First-principles data

Crystal & Theory & Remark & Binding energy E$_{b}$ of the 2p3/2 level of interior magnesium approximately 3 Å deep (with respect to the vacuum level, aligned to one measured peak) [eV] \\
\hline
hydroxylated MgO(111), with 13.1 bridging OH per nm² & r2SCAN ΔSCF on r2SCAN+rVV10 geometries & its calibration, in a metal, may not carry over & 51.51 \\